First-principles data

Σ = 5 [001] symmetric tilt boundary on (310) in face-centered cubic Ir, stretched perpendicular to the GB plane at 0 K, in-plane lattice parameters fixed, bicrystal of 44 sites, 3.9 Å minimum width, GBs 14 Å apart, energy cutoff of 450 eV, strain measured from the undoped bicrystal length, tension taken as positive by RPBE => σ_nn(ε = 0%) 0.1 GPa, σ_nn(ε = 3%) 13.4 GPa, σ_nn(ε = 6%) 23.6 GPa, σ_nn(ε = 9%) 27.3 GPa
the Σ3 (112)[1-10] symmetric tilt grain boundary in CsCl-type NiAl, pulled along its normal at 0 K with the lateral lattice held, 44-site bicrystal 4.0 Å across at its narrowest with boundaries 13 Å apart, 450 eV cutoff, strain counted from the clean bicrystal's length, tension positive by DFT (PBEsol) (remark: not fully relaxed) => σ_nn(ε = 18%) 14.7 GPa
Sn substituting for Au at the Σ9 (221)[1-10] symmetric tilt grain boundary in fcc Au, 1 Sn atom per 0.51 nm² of GB, loaded normal to the GB at 0 K, lateral dimensions fixed, 76-site bicrystal, minimum width 5.8 Å, GB spacing 13 Å, strain relative to the clean bicrystal length, tension positive by DFT (PBEsol) => σ_nn(ε = 0%) -1.1 GPa, σ_nn(ε = 3%) 4.0 GPa, σ_nn(ε = 6%) 7.5 GPa, σ_nn(ε = 9%) 9.5 GPa, σ_nn(ε = 12%) 10.2 GPa, σ_nn(ε = 12.75%) 7.8 GPa
a perfect crystal of fcc Cu, pulled normal to (553) at 0 K with the lateral lattice held and no shear, in its smallest cell, which allows no slip, tension positive by RPBE => σ_nn(ε = 18%) 17.5 GPa, σ_nn(ε = 21%) 17.9 GPa, σ_nn(ε = 24%) 18.0 GPa, σ_nn(ε = 24.75%) 17.9 GPa, σ_nn(ε = 25.5%) 17.9 GPa, σ_nn(ε = 27%) 17.7 GPa
perfect crystal of hcp Ru, mode I loading normal to (10-11) at 0 K, fixed cross-section, no shear, slip suppressed by the minimum cell size, tension positive by RPBE => σ_nn(ε = 0%) -0.1 GPa, σ_nn(ε = 3%) 14.3 GPa, σ_nn(ε = 6%) 25.0 GPa, σ_nn(ε = 9%) 32.6 GPa, σ_nn(ε = 12%) 37.7 GPa, σ_nn(ε = 15%) 40.6 GPa
perfect crystal of fluorite NiSi2, mode I loading normal to (111) at 0 K, fixed cross-section, no shear, slip suppressed by the minimum cell size, tension positive by DFT (PBEsol) => σ_nn(ε = 0%) -0.1 GPa, σ_nn(ε = 3%) 7.2 GPa, σ_nn(ε = 6%) 12.5 GPa, σ_nn(ε = 9%) 16.5 GPa, σ_nn(ε = 12%) 19.8 GPa, σ_nn(ε = 15%) 22.7 GPa
perfect crystal of fluorite CoSi2, mode I loading normal to (111) at 0 K, fixed cross-section, no shear, slip suppressed by the minimum cell size, tension positive by RPBE => σ_nn(ε = 0%) 0.3 GPa, σ_nn(ε = 3%) 7.7 GPa, σ_nn(ε = 6%) 13.0 GPa, σ_nn(ε = 9%) 15.5 GPa, σ_nn(ε = 12%) 17.8 GPa, σ_nn(ε = 15%) 21.1 GPa